Zn5CdSe3S3 (P1, no. 1) | HSE06 | net moment 0.00 μB per atom